First-principles data

(10-10) hexagonal La2Rh3Ge surface (P63/mmc, #194), thickness t = 9.7 Å | DFT-r2SCAN | mean distance to the nearest neighbour 2.678 Å | distance between the film's outermost nuclei 8.431 Å | shortest distance between two atoms 2.510 Å
CuAl2-type FeSn2, Fe-site Ir (Ir_Fe), 1 in every 8 substituted | PET-OMat-S (machine-learned potential) (remark: not the ground state) | substitution energy -0.6 eV
(1 1 0) orthorhombic Rb2Pt3S4 surface (Fmmm, #69), thickness t = 5.5 Å | DFT-r2SCAN | surface energy 0.8 J/m2
(0 0 1) tetragonal Ta3W4 surface (I4/mmm, #139), thickness t = 11.3 Å | DFT-r2SCAN | surface energy 3.5 J/m2
rhombohedral Sr2PtAl (R3m, #160), neutral interstitial Sr (Sr_i), simulation box of 28 atoms | DFT-r2SCAN | density of states within about 0.4 eV of the Fermi level 0.774 states/eV per atom
(11-20) hexagonal FeCN2 surface (P63/mmc, #194), thickness t = 6.1 Å | DFT-HSE06 (remark: not the ground state) | largest spin moment on one atom 3.412 μB
monoclinic PtPdS4 (P21/c, #14), neutral S vacancy (V_S) (next to 2 Pt and 1 S), simulation box of 24 atoms | DFT-HSE06 | calculated widest gap near the Fermi level 0.543 eV | calculated gap between filled and empty levels 0.543 eV
güggenite (MgCu2O3), Mg-site P (P_Mg), dopant: P, 25% | DFT (LDA) | density of states within about 0.4 eV of the Fermi level 0.496 states/eV per atom